Compound & Space group & Case & Method & out-of-plane strain normal to (0001) [%] \\
\hline
rhombohedral KNbO3 & R3m & +2% biaxial strain in the (0001) plane & PBE & -0.742 \\